First-principles data

formula  symmetry  functional  elastic stiffness coefficient c33 [GPa]  elastic stiffness coefficient c44 [GPa]  isotropic Poisson ratio (VRH)  polycrystalline P-wave velocity [km s⁻¹]  polycrystalline shear wave velocity [km s⁻¹]  Debye temperature Θ_D from the average sound velocity [K]
MoGeSi  I4mm, #107  PBE  385.6  162.7  0.175  7.109  4.460  600.3
HfZrN2  P-6m2, #187  PBE  528.9  112.0  0.253  6.629  3.813  552.0